{"formula": "bare Ru(0001)", "case": "O atom (bonded to C and Ti, and to Ru of the surface; one of 3 alike) of intact adsorbed Ti(OiPr)4, coverage 0.63 per nm²", "xc": "r2SCAN on r2SCAN+rVV10 geometries", "atoms-in-molecules (AIM) charge on O in the ground state [e]": -1.15, "final-state partial charge on O from Bader analysis, including the charge of the core hole [e]": -0.73, "adsorbate Bader electron gain in the core-hole state (overstates charge transfer)": 0.59}
{"formula": "fluorinated wurtzite ZnO(10-10), with 11.9 F per nm²", "case": "O atom (bonded to Ru, and to Zn of the surface) of intact adsorbed RuO4, coverage 0.75 per nm²", "xc": "r2SCAN on r2SCAN+rVV10 geometries", "remark": "the surface is metastable, as it has a lower form", "atoms-in-molecules (AIM) charge on O in the ground state [e]": -0.66}
{"formula": "monoclinic hafnium oxide", "case": "defect pair of a carbon atom occupying an oxygen lattice site and a tin atom occupying a hafnium lattice site, q = +2, 3-fold coordinated O site, host O–Hf bond lengths 2.04–2.14 Å", "xc": "DFT (r2SCAN)", "O Bader charge (mean of 2 atoms, 3.1 Å from defect centre) [e]": -1.30, "Bader partial charge q on one oxygen atom lying 3.2 Å from the defect center [e]": -1.31, "Bader partial charge q on one oxygen atom lying 3.3 Å from the defect center [e]": -1.35, "Bader partial charge q on one hafnium atom lying 3.4 Å from the defect center [e]": 2.56, "O Bader charge (mean of 2 atoms, 3.6 Å from defect centre) [e]": -1.33, "Bader partial charge q on one hafnium atom lying 3.8 Å from the defect center [e]": 2.65}
{"formula": "HfSiO4", "sg": "I41/amd", "case": "vacancy of Hf next to a vacancy of O, charge 0, atom: O with 1 O at 1.49 Å, 1 Si at 1.71 Å and 1 Hf at 2.37 Å, 2.3 Å from the defect", "xc": "DFT (r2SCAN)", "QTAIM atomic charge of O in the ground state [e]": -0.84, "Bader charge difference Δq of O (defective minus pristine crystal) [e]": 0.64}
{"formula": "β-gallium oxide", "case": "defect pair of a nitrogen atom occupying an oxygen lattice site and a zinc atom occupying a gallium lattice site, charge state 0, O site with 3 Ga neighbours at 1.84–1.94 Å and Ga site with 4 O neighbours at 1.84–1.87 Å", "xc": "DFT (r2SCAN)", "Bader partial charge q on one oxygen atom lying 2.9 Å from the defect center [e]": -1.30, "Bader partial charge q on one gallium atom lying 3.1 Å from the defect center [e]": 1.89, "Bader partial charge q on one oxygen atom lying 3.1 Å from the defect center [e]": -1.30, "O Bader charge (mean of 2 atoms, 3.7 Å from defect centre) [e]": -1.30, "Bader partial charge q on one gallium atom lying 3.8 Å from the defect center [e]": 1.89, "Bader partial charge q on one oxygen atom lying 3.8 Å from the defect center [e]": -1.30}
{"formula": "hydroxylated α-Al2O3(0001), with 5.1 terminal OH and 5.1 bridging OH per nm²", "case": "O atom (bonded to C, and to Al of the surface) of intact adsorbed acetylacetone (enol), coverage 0.73 per nm²", "xc": "r2SCAN on r2SCAN+rVV10 geometries", "remark": "a bond of the surface opens", "atoms-in-molecules (AIM) charge on O in the ground state [e]": -1.33, "final-state partial charge on O from Bader analysis, including the charge of the core hole [e]": -0.78, "adsorbate Bader electron gain in the core-hole state (overstates charge transfer)": 0.13}
{"formula": "hexagonal La2O3 with a bare (0001) surface", "case": "surface O atom (bonded to O and 3 La; 1.5 Å below the adsorbate-free surface's top heavy atom) beside reacted XeF2 (split into Xe (on La) and 2 × F (on La)), surface concentration Γ = 0.83 nm⁻²", "xc": "r2SCAN on r2SCAN+rVV10 geometries", "remark": "other products may be lower", "atoms-in-molecules (AIM) charge on O in the ground state [e]": -0.76}
{"formula": "bare Cu(111)", "case": "O atom (bonded to C and Ge) of intact adsorbed Ge(OMe)4, coverage 1.14 per nm²", "xc": "r2SCAN on r2SCAN+rVV10 geometries", "remark": "at best metastable, as a reacted form is lower; the hole is probably overscreened in this small cell", "final-state partial charge on O from Bader analysis, including the charge of the core hole [e]": -0.70, "adsorbate Bader electron gain in the core-hole state (overstates charge transfer)": 0.66}
{"formula": "cubic yttrium oxide", "sg": "Ia-3", "case": "defect pair of a fluorine atom occupying an oxygen lattice site and a germanium atom occupying an yttrium lattice site, defect charge 0, at the Y position coordinated by 6 oxygen atoms at 2.28 Å", "xc": "DFT (r2SCAN)", "O Bader charge (mean of 2 atoms, 3.7 Å from defect centre) [e]": -1.46, "Bader partial charge q on one yttrium atom lying 4.3 Å from the defect center [e]": 2.20, "Y Bader charge (mean of 3 atoms, 4.5 Å from defect centre) [e]": 2.20}
{"formula": "α-cristobalite SiO2 (101) with silanol number α_OH = 4.9 nm⁻² (single silanols)", "case": "O atom (in C4H10GaO3; bonded to 2 O) of the adsorbed product of the step O-GaEt2* + O3 → O-GaEt(CH2CH2-OOOH)* (earlier: GaEt3 binds at O-H and loses Et as C2H6), surface concentration Γ = 0.61 nm⁻²", "xc": "r2SCAN on r2SCAN+rVV10 geometries", "remark": "the product may have lower forms; less sure, as electrons probably drifted into a level that the hole pulls down", "final-state partial charge on O from Bader analysis, including the charge of the core hole [e]": -0.03, "adsorbate Bader electron gain in the core-hole state (overstates charge transfer)": 0.08}
{"formula": "amorphous Al2O3 between TaN(001) electrodes with 4.8 more O per nm²", "case": "O atom (bonded to 3 Al at 1.80 to 1.82 Å; 5.2 Å from the defect's centre; 3.8 Å into the amorphous Al2O3 from the electrode's outer plane) at an O vacancy (2.0 Å into the amorphous Al2O3 from the electrode's outer plane) in a stack", "xc": "DFT (r2SCAN)", "remark": "one small model of the interface; the stack has a lower, rebuilt form; includes a wider rearrangement of the stack", "oxygen net charge from Bader partitioning of the ground-state density [e]": -1.73, "screening charge (electrons gained) on the core-hole atom in bands within roughly 1 eV of E_F": 0.00}
{"formula": "Si(100)-(2×1), with one OH and one H on each dimer, and every OH on the same side of the row", "case": "O atom (in a molecule with no bond to the surface; bonded to H and S; donating an H bond to O) of intact adsorbed MeSO3H, coverage 0.85 per nm²", "xc": "r2SCAN on r2SCAN+rVV10 geometries", "remark": "the surface is metastable, as it has a lower form; at best metastable, as a reacted form is lower", "atoms-in-molecules (AIM) charge on O in the ground state [e]": -1.33, "final-state partial charge on O from Bader analysis, including the charge of the core hole [e]": -0.76, "adsorbate Bader electron gain in the core-hole state (overstates charge transfer)": 0.13}